Computed values

- TiPtCo2Si4 (space group Pm): r2SCAN mean distance from the Co site to its 10 nearest neighbours 2.533 Å
- CoCuAl4 (space group C2/m): r2SCAN mean distance from the Co site to its 10 nearest neighbours 2.595 Å